formula	case	functional	remark	result
the reaction Si3H8* → SiH3SiHSiH3* + H* on Si-terminated PtSi(011) (axes b < a < c) precovered with 3.8 CH3 per nm²	1.58 nm² cell	harmonic transition-state theory on rev-vdW-DF2	this method missed its lab check on clean surfaces' barriers	log10 of the forward rate constant in s⁻¹ at 200 °C 10.4; log10 of the forward rate constant in s⁻¹ at 300 °C 10.7; log10 of the forward rate constant in s⁻¹ at 400 °C 10.9; log10 of the backward rate constant in site⁻¹ s⁻¹ at 300 °C and unit coverages -0.1; log10 of the unblocked reaction probability per gas-surface encounter at 300 °C (no blocking by the layer) -1.5
HfSiO₄ on (001) silicon	Si atom (bonded to 3 O at 1.62 to 1.65 Å and 1 Si at 2.39 Å; 1.2 Å from the defect's centre; 6.1 Å into the amorphous HfSiO4 from the interface) at an O vacancy (charge 0; 5.7 Å into the amorphous HfSiO4 from the interface) in a stack	HSE06	one small model of the interface	q_IAO(Si) in the ground state 1.32 e
hydroxylated α-cristobalite SiO₂(101) (single silanols, 4.9 OH/nm²)	reaction O-SiH(NMe2)(OH)* + H2O → O-SiH(OH)2* + HNMe2 (co-reactant's ligand exchange; following O-H* + SiH(NMe2)3 → O-SiH(NMe2)2* + HNMe2 and then O-SiH(NMe2)2* + H2O → O-SiH(NMe2)(OH)* + HNMe2; the grafted Si is bonded to one O of the surface), 1.63 nm² supercell	HSE06-D3(BJ)//r2SCAN+rVV10 with a CCSD(T) cluster correction	r2SCAN+rVV10 missed its lab check on barriers; a higher saddle may lie on the way; the by-product is still bonded	transition-state energy relative to the adsorbed products 0.30 eV
gaseous AlF3(CO)	name: carbonyltrifluoroaluminium	binary-encounter-Bethe (BEB) theory on G0W0 levels//ωB97X-D3(BJ)	not checked against measurements	total electron ionization cross section at 15 eV 0.00956 Å²; total electron ionization cross section at 20 eV 1.11 Å²; total electron ionization cross section at 30 eV 3.73 Å²; total electron ionization cross section at 50 eV 6.56 Å²; total electron ionization cross section at 70 eV 7.73 Å²; total electron ionization cross section at 100 eV 8.23 Å²